the reaction of adsorbed Rh(hfac) with adsorbed O giving adsorbed Rh and adsorbed CF3C(O)2CHC(CF3)O on Rh(100) (hfac: hexafluoroacetylacetonate) was studied in r2SCAN+rVV10//rev-vdW-DF2 (remark: this method puts whole depositions too far uphill; a bond is so stretched that an adsorbate may be little more than its pieces), where its reaction energy (each species adsorbed separately) equals 0.69 eV.
the aqueous oxidation of the Si-Si bond of SiF3-Si(SiH3)2GeH3 (a cluster model of SiGe) by H2O2 (3 further explicit waters, etchant at 1 mol/L, multistep oxidation) was studied in ωB97M-V/C-PCM//B3LYP-D4 (remark: this method missed its lab check; the change with temperature is unreliable), where its log10 of the Eyring rate per bond in s⁻¹ (80 °C, 1 mol/L of etchant) equals 1.0.